DFT results

Y<sub>5</sub>IrIn<sub>4</sub> (space group P4/mmm, #123) by DFT (r2SCAN) => bulk modulus B<sub>0</sub> 70 GPa
SrZrCu<sub>4</sub>Al<sub>2</sub> (space group P-6m2, #187) by DFT (r2SCAN) => zirconium 4d occupation number per atom 3.4, centroid of the occupied Zr 4d PDOS (E<sub>F</sub> = 0) -2.44 eV, copper 3d occupation number per atom 9.7, centroid of the occupied Cu 3d PDOS (E<sub>F</sub> = 0) -3.39 eV, aluminum 3p occupation number per atom 2.8, centroid of the occupied Al 3p PDOS (E<sub>F</sub> = 0) -2.78 eV